Calculated properties

[r2SCAN] Si_2O≡Si dangling bond near the Si(001)/SiO2 interface, 1.3 Å into the Si from interface 1 (remark: one site in one model; shallow levels aren't counted): stable charge state at the Si VBM = 1 e, thermodynamically stable charge state for EF at the Si CBM = 0.00 e
[HISS] an O vacancy near the interface of HfSiO4 on Si(001), 5.7 Å into the amorphous HfSiO4 from interface 2, the lower (001) face of Si against HfSiO4, at a site bonded to 2 Si (remark: one site in one model; shallow levels aren't counted; a lower structure may be missing): stable charge state at the Si VBM = 2 e, thermodynamically stable charge state for EF at the Si CBM = 0.00 e
[HISS] interstitial H near the interface of Si3N4 on Si(001), 2.1 Å into the Si from interface 1, bonded to 1 Si at charge +1, bonded to 1 Si at charge -1 (remark: one site in one model; shallow levels aren't counted; its depth differs with its charge): stable charge state at the Si VBM = 1 e, thermodynamically stable charge state for EF at the Si CBM = 0.00 e